Q: What does PET-MAD-S 1.6 (machine-learned potential) give for tetragonal In₂GeTe (space group I4̄2d, #122)?
A: The formation energy from the elements is -0.25 eV atom⁻¹.